First-principles data

- a bilayer of PtSSe (Se-Pt-S from the bottom) on PtS2 sliding from AbC AbC to AbC BcA stacking, sites lettered from the bottom, anions in capitals, strained to a common lattice: HSE06-D3(BJ) on r2SCAN+rVV10 geometries (remark: not checked against measurements) electrostatic potential step change (top − bottom, in vacuum) -41.7 mV, 2D ferroelectric polarization (half the magnitude of the out-of-plane dipole change per area on switching) 0.185 pC/m
- bilayer of BiTeI (Te-Bi-I from the bottom) sliding from AbC AcB to AbC BaC stacking, site order: bottom to top, uppercase = anion: HSE06-D3(BJ) on r2SCAN+rVV10 geometries (remark: not checked against measurements) electrostatic potential step change (top − bottom, in vacuum) -30.2 mV, 2D ferroelectric polarization (half the magnitude of the out-of-plane dipole change per area on switching) 0.134 pC/m
- a bilayer of SnSSe (S-Sn-Se from the bottom) on HfSe2 sliding from AbC AcB to AbC BaC stacking, sites lettered from the bottom, anions in capitals, strained to a common lattice: LDA (remark: not checked against measurements; rough, as the gap is nearly or fully closed) electrostatic potential step change (top − bottom, in vacuum) -159.2 mV, 2D ferroelectric polarization (half the magnitude of the out-of-plane dipole change per area on switching) 0.705 pC/m, barrier height for sliding out of AbC AcB stacking 23.86 meV per unit cell, area-normalized sliding barrier from AbC AcB stacking 2.028 meV/Å², barrier height for sliding out of AbC BaC stacking 9.61 meV per unit cell, peak sliding shear stress from the AbC AcB stacking configuration 446 MPa
- bilayer of CdI2-prototype ZnCl2 with antiparallel layers sliding from the AbC AcB to the AbC BaC stacking, site order: bottom to top, uppercase = anion: r2SCAN+rVV10 (remark: not checked against measurements) electrostatic potential step change (top − bottom, in vacuum) 5.0 mV, 2D ferroelectric polarization (half the magnitude of the out-of-plane dipole change per area on switching) 0.022 pC/m, binding energy between the layers 12.74 meV/Å², C11 component of the monolayer's 2D stiffness tensor 47.6 N/m, C12 component of the monolayer's 2D stiffness tensor 17.4 N/m
- antiparallel bilayer of CdI2-type ZnCl2 on HfS2 sliding from AbC AcB to AbC BaC stacking, stacking written from the bottom layer up, anion sites capitalized, lattice mismatch fully accommodated by strain: HSE06-D3(BJ) on r2SCAN+rVV10 geometries (remark: not checked against measurements) electrostatic potential step change (top − bottom, in vacuum) -15.9 mV, 2D ferroelectric polarization (half the magnitude of the out-of-plane dipole change per area on switching) 0.071 pC/m